Pt2InTe3 in P-3m1 / r2SCAN+rVV10 / calculated energy gap 0.00 eV